Simulation summary

Calculations on hexagonal K3Sb with LDA (remark: without LO-TO splitting) yield a highest optical phonon frequency at Γ of 140 1/cm.